{"compound": "SrSnO₃", "space_group": "R-3c", "method": "r2SCAN", "m_e* [m_e]": 0.35}